DFT results

r²SCAN+rVV10//rev-vdW-DF2 run on the reaction BH* → B* + H* on Ir(111) (remark: the same calculation in rev-vdW-DF2 missed its lab check) finished: transition-state energy relative to the adsorbed reactant = 0.27 eV
r²SCAN+rVV10//rev-vdW-DF2 run on the reaction CH2CO* → CH2C* + O* on Ru(10-15) (remark: the same calculation in rev-vdW-DF2 missed its lab check) finished: transition-state energy relative to the adsorbed reactant = 0.47 eV, apparent activation barrier, referenced to the gas-phase reactant = -2.23 eV
rev-vdW-DF2 run on loss of a C atom from COH* to the Rh(111) surface, leaving OH* + C* (remark: this method missed its lab check) finished: transition-state energy relative to the adsorbed reactant = 1.71 eV
RPBE//rev-vdW-DF2 run on surface reaction OSiO_ads → SiO_ads + O_ads on single-crystal Mo(110) finished: transition-state energy relative to the adsorbed reactant = 0.10 eV